{"compound": "LaScNi2Si2", "system": "(11-20) surface slab, thickness t ≈ 8 Å (ordered-cell indices), Ce substitution at the outermost La sites", "method": "DFT (PBEsol)", "average nearest-neighbor distance ⟨dNN⟩ [Å]": 2.487, "height difference Δz between the highest and lowest atoms [Å]": 6.279, "substituent–host nearest-neighbor distance in the film [Å]": 2.946}
{"compound": "TaGa2Al", "system": "(100) film, about 11 Å thick ({110} on the underlying tetragonal axes), with Cd for the outermost Al", "method": "DFT (PBEsol)", "average nearest-neighbor distance ⟨dNN⟩ [Å]": 2.685, "height difference Δz between the highest and lowest atoms [Å]": 10.23, "substituent–host nearest-neighbor distance in the film [Å]": 2.917}